Crystal & System & Functional & Remark & Result \\
\hline
amorphous In-Ga-Zn oxide (In:Ga:Zn = 1:4:1) & O atom (neighbours Ga at 1.97 Å (which has 6 O), Ga at 2.00 Å (5 O), In at 2.11 Å (6 O), In at 2.30 Å (5 O); 3.09 Å from the defect) at an O vacancy (charge +1; the missing O was bonded to 1 In, 2 Ga and 1 Zn; nearest metals In at 2.1 Å, Ga at 2.4 Å, Zn at 2.6 Å, Ga at 2.8 Å and Zn at 3.2 Å) & r2SCAN & not checked against measurements; a learned potential made the glass; this form is never the stable one in HSE06 & ¹⁷O isotropic hyperfine coupling constant -40.8 MHz; principal value of A(¹⁷O) with the smallest magnitude -33.6 MHz; oxygen-17 principal hyperfine parameter A of intermediate magnitude -33.7 MHz; largest-magnitude principal component of the oxygen-17 hyperfine interaction -55.3 MHz \\
[Ge(H$_{3}$SiO$_{4}$)(OH)$_{4}$]- in aqueous media & trigonal bipyramidal, singlet, ligand bound by 1 O, protonated at O ×3; ligand, in any protonation state: silicate & B3LYP-D4/C-PCM with no outer waters & - & O–H distance for the bond involving the most positive hydrogen atom 0.968 Å; zero point energy E$_{ZP}$ 271.5 kJ mol⁻¹; coordination number of Ge 5 \\
freestanding Hf$_{0.5}$Zr$_{0.5}$O$_{2}$ membrane with (001) faces and 6 cation layers, derived from the monoclinic P21/c polymorph & cations ordered in alternating Hf and Zr planes, 4 H$_{2}$O per surface, in-plane cell area 27 Å² & HSE06 on r2SCAN+rVV10 geometries & not checked against measurements; some molecules are loosely bound and turn easily; sensitive to the arrangement of H; the k-mesh can miss a band edge & bulk-based electron affinity of the surface with the higher vacuum level 2.08 eV; electron affinity χ of the lower-E$_{vac}$ face, referenced to the bulk conduction band minimum 0.63 eV \\
gas-phase DEA reaction MnBr(CO)4 + e⁻ → Mn(CO)4 + Br⁻ & - & r2SCAN-D4//ωB97X-D3(BJ) & not checked against measurements; a ground state's spin is unsure & thermodynamic threshold energy at 0 K 0.01 eV \\
Ag at the Σ13 (320)[001] symmetric tilt grain boundary in fcc Cu & areal solute density 1/0.69 nm⁻² & PBEsol & the same calculation in r2SCAN missed its lab check & E$_{seg}$,min (from a bulk Cu substitutional site, negative if bound) -0.65 eV \\
In-Ga-Zn oxide (amorphous, 2:2:1 metal atomic ratio) & H atom (neighbours Ga at 1.63 Å (which has 4 O), In at 1.91 Å (5 O); nearest O at 2.32 and 2.42 Å) at interstitial H (charge -1; as H on metal; nearest metals Ga at 1.6 Å, In at 1.9 Å, Ga at 2.7 Å, Zn at 3.1 Å and Ga at 3.2 Å) & r2SCAN & such values missed their lab check, which had only other elements; a learned potential made the glass; usually not the lowest form at this charge & C_Q(²H) 0.086 MHz; EFG tensor asymmetry 0.08 \\
pristine W(110) & MoOF4 adsorbed on a full inhibitor layer of (dimethylamino)trimethylsilane (bound by SiMe3(NMe2) → SiC5H14N* + ½ H2; 2.0 per nm²), 1.48 nm² of surface per supercell & r2SCAN+rVV10 & - & d(O_ads–W_surf), shortest 2.07 Å; elevation of the precursor's Mo above the highest non-hydrogen atom of the undisturbed layer -0.9 Å; q$_{Bader}$ of the adsorbed molecule -1.17 e \\
aluminum substituting for indium near the interface of amorphous Al$_{2}$O$_{3}$ on amorphous In$_{3}$GaZn$_{2}$O$_{8}$ & 6.6 angstroms inside the In$_{3}$GaZn$_{2}$O$_{8}$ (amorphous) from interface 1 & HISS & one site in one model; shallow levels aren't counted & q for E$_{VBM}$ ≤ E$_{F}$ ≤ E$_{CBM}$ in a-In$_{3}$GaZn$_{2}$O$_{8}$ 0.00 e \\